Computed values

evGW0@PBEsol predicts that the (100) surface of tetragonal SrS3 (space group #113) (slab thickness = 10.0 Å) has a calculated direct band gap of 3.330 eV.
HSE06@PBE gives the (110) surface of cubic Li2S (slab thickness = 12.0 Å) an E_vac − E_VBM of 6.10 eV.
DFT-LDA predicts that Zr_Sc in tetragonal ScCu2Si2 (space group #139) (1/5 substitution) has a N(E) within ~0.4 eV of EF of 0.246 states/eV per atom.
GGA-PBEsol predicts that Cd5S3Se2 (space group Immm) (remark: doubtful: it relaxed to a cell whose proportions differ from the given one's by over 8%) has a N(E) within ~0.4 eV of EF of 0.249 states/eV per atom.
r²SCAN predicts that Cu substituting for Mg in Mg2GaPN4 (space group Pmn21) (25% Cu) has a total spin magnetic moment of the cell of 1 μB and a maximum local spin moment of 0.499 μB.
HSE predicts that the (10-10) surface of hexagonal CoMoAs2 (space group #194) (slab thickness = 14.8 Å) has a calculated band gap Eg of 0.00 eV.
PBEsol+D3(BJ) predicts that triclinic Li4TeO5 (space group #2) has a calculated largest gap near EF of 3.187 eV and a calculated electronic gap between occupied and empty levels of 3.187 eV.
HSE gives a neutral N interstitial in Ca2Pt3Zn (space group R-3m) (24-atom cell) a N(E) within ~0.4 eV of EF of 0.270 states/eV per atom.
GGA-PBEsol gives neutral O_i in tetragonal Ca2Ag (space group #140) (Ag-rich environment, 24 atoms per supercell) an E_f of -5.27 eV.
PET-OMat-S (machine-learned potential) predicts that neutral V_Ga (8-fold site) in hexagonal SrAu6Ga4 (space group #187) (33-atom host supercell, chemical potentials taken from the elemental phases) has an E_f of 0.92 eV.
DFT-LDA predicts that Y_In (4-fold site) in tetragonal InTe (space group #140) (1/16 substitution) has a calculated electronic gap between occupied and empty levels of 0.000 eV.
r²SCAN predicts that the (101) surface of tetragonal Ti3MoCo2 (space group #123) (slab thickness = 8.6 Å) has an average distance from each atom to its closest neighbor of 2.473 Å, a film thickness (nucleus to nucleus) of 7.327 Å and a smallest interatomic separation of 2.341 Å.
r²SCAN predicts that Al_Si in tetragonal LaScRhSi2 (space group #119) (1/10 substitution) has a length of lattice vector c of 11.23 Å, a mean dopant-site bond length (CN = 5) of 2.635 Å and a relative change in volume per atom of 0.927 %.
r²SCAN+D3(BJ) predicts that the (10-10) surface of hexagonal Ca3RhIn3Ge2 (space group #189) (slab thickness = 12.7 Å) has a N(E) within ~0.2 eV of EF of 0.625 states/eV per atom.
GGA-PBEsol gives Ca2Fe3RuSi2P2 (space group C2) a ΔHf of -0.77 eV atom⁻¹.
r²SCAN gives the (11-20) surface of trigonal Hf2NiCu3Al2 (space group #156) (slab thickness = 10.4 Å) an average distance from each atom to its closest neighbor of 2.504 Å, a film thickness (nucleus to nucleus) of 8.432 Å and a smallest interatomic separation of 2.367 Å.